tetragonal O$_2$PbZr$_2$ (space group I4/mmm, tetragonal); TM; density of states within about 0.4 eV of the Fermi level 0.453 states/eV per atom
rhombohedral Ta$_3$V$_2$ (space group R$\bar{3}$m, rhombohedral); DFT-LDA; density of states within about 0.2 eV of the Fermi level 1.524 states/eV per atom
zinc-blende HgTe, under 1 GPa pressure; GGA-PBEsol; longitudinal speed of sound in a polycrystal 2.853 km/s; transverse speed of sound in a polycrystal 1.314 km/s; elastic Debye temperature 136.3 K [experimental value: HgTe (F-43m) at ambient pressure: longitudinal speed of sound 2.76 km/s (298 K); HgTe (zincblende, F-43m) at ambient pressure: Debye temperature 143 K (T → 0 limit, from elastic constants, ultrasonic pulse superposition)]
TiNbVW (space group F-43m), -0.75% biaxial strain in the (001) plane; GGA-PBEsol (remark: without LO-TO splitting); highest zone-center phonon 245 cm-1
tetragonal Al$_4$Ni$_5$Ti (space group P4/mmm, tetragonal); HSE06 hybrid DFT; formation energy -0.64 eV/atom
orthorhombic Nb$_4$TaW (space group Cmmm, orthorhombic); PET-OMat-S (machine-learned potential); lowest optical phonon at the zone centre (negative if imaginary) 115.6 cm⁻¹
trigonal CdI$_6$RhTl (space group P312, trigonal); revPBE0; calculated smallest direct gap 2.974 eV
triclinic Mo$_3$O$_{12}$W (space group P1, triclinic), under biaxial strain of +3% in the (001) plane; r2SCAN meta-GGA; volume 13.5 Å³/atom
triclinic Br$_5$CdClRbY (space group P1, triclinic); PET-MAD-S 1.6 (machine-learned potential); formation energy -1.95 eV/atom
rhombohedral B$_2$CdGeO$_6$ (space group R$\bar{3}$, rhombohedral); DFT-LDA; electron effective mass 0.52 m_e
Sb2CrO2Te3 (space group I4/mmm), on the lattice of Sb2CrO2Se3; HSE06 hybrid DFT; density of states within about 0.2 eV of the Fermi level 0.318 states/eV per atom; spin polarisation near the Fermi level 23.23 %; largest spin moment on one atom 3.166 μB
ZrCoAl5 (space group P4/mmm); PBEsol+DMFT; largest lasting moment of a d shell in the paramagnet 0.045 μB; largest instantaneous moment of a d shell 1.300 μB; mass enhancement of the quasiparticles 1.075
monoclinic CoO$_4$Rh (space group P2/m, monoclinic); vdW-DF2 (remark: doubtful: the cell and its end members may not have kept one structure); energy of mixing from CoO2 and RhO2 in the R-3m structure 16.05 meV/atom
BN (space group P-6m2), -4.5% uniaxial strain along [1-100], other dimensions held; r²SCAN+rVV10; mean distance to the nearest neighbour 1.395 Å; shortest distance from B to its first shell of neighbours 1.395 Å; longest distance from B to its first shell of neighbours 1.419 Å
tetragonal CaMo$_2$O$_8$Sr (space group I$\bar{4}$, tetragonal); DFT-LDA; formation energy -2.88 eV/atom
Zr4B2SbS (space group P-6m2); r2SCAN meta-GGA; formation energy -1.09 eV/atom
rhombohedral N$_2$SrZr (space group R$\bar{3}$m, rhombohedral), under biaxial strain of +3.6% in the (0001) plane; r2SCAN meta-GGA; volume 15.5 Å³/atom
monoclinic Hg$_2$Mn$_2$S$_3$Te (space group Pm, monoclinic); HSE06 hybrid DFT; calculated smallest direct gap 0.731 eV; largest spin moment on one atom 4.446 μB
purple plague (AuAl2) (space group Fm-3m); GGA-PBEsol; lowest optical phonon at the zone centre (negative if imaginary) 230.4 cm⁻¹
cubic HgMg$_3$Te$_4$ (space group P$\bar{4}$3m, cubic); r2SCAN meta-GGA; static dielectric constant 10.1
tetragonal SnV (space group I4/mmm, tetragonal); r2SCAN meta-GGA; density of states within about 0.4 eV of the Fermi level 0.694 states/eV per atom
triclinic AlAtTe (space group P$\bar{1}$, triclinic); r²SCAN+D3(BJ); density 5.341 g/cm³; mean distance to the nearest neighbour 2.615 Å; mean distance from Te to its 3 nearest neighbours 2.676 Å
trigonal GePbTe$_3$ (space group P$\bar{3}$1m, trigonal); DFT-LDA; density of states within about 0.4 eV of the Fermi level 0.442 states/eV per atom; highest zone-centre vibration of the computed cell 266.0 cm⁻¹
trigonal C$_4$CrSi$_2$W (space group P3m1, trigonal); OFR2; density of states within about 0.2 eV of the Fermi level 0.312 states/eV per atom; spin polarisation near the Fermi level 29.10 %; largest spin moment on one atom 2.130 μB